DFT results

* amorphous Sb44Se39Te17: r2SCAN meta-GGA (remark: a learned potential made the glass) static k value 39.8
* amorphous Al41Hf22Zr21Sc16 oxide: r2SCAN meta-GGA (remark: a learned potential made the glass) static k value 16.4
* Ta₂O₅-doped ZrO₂ glass (23.5 mol% Ta₂O₅): r2SCAN meta-GGA (remark: a learned potential made the glass) static k value 22.1
* melt-quenched amorphous Zr0.44Si0.29Hf0.27Ox: r2SCAN meta-GGA (remark: a learned potential made the glass) static k value 15.0
* amorphous Al58Si24Nb18 oxide: r2SCAN meta-GGA (remark: a learned potential made the glass) static k value 8.40
* amorphous Al44Zr25Mg22Hf9 oxide: r2SCAN meta-GGA (remark: a learned potential made the glass) static k value 14.5
* La₂O₃-ZrO₂-HfO₂-TiO₂ glass (23.4 mol% ZrO₂, 17.5 mol% HfO₂ and 13.1 mol% TiO₂, balance La₂O₃): r2SCAN meta-GGA (remark: a learned potential made the glass) static k value 25.1
* amorphous Al36Si29Zn25Li10 oxide: r2SCAN meta-GGA (remark: a learned potential made the glass) static k value 7.47
* Al₂O₃/Ta₂O₅-doped HfO₂ glass (7.4 mol% Al₂O₃ and 6.9 mol% Ta₂O₅): r2SCAN meta-GGA (remark: a learned potential made the glass) static k value 18.2
* amorphous Ge45Sb8Se28S19: r2SCAN meta-GGA (remark: a learned potential made the glass) static k value 22.1
* Al₂O₃-SiO₂ glass (46.2 mol% SiO₂, balance Al₂O₃): r2SCAN meta-GGA (remark: a learned potential made the glass) static k value 9.24
* Hf₀.₁₂Te₀.₈₈O₂ glass: r2SCAN meta-GGA (remark: a learned potential made the glass) static k value 21.4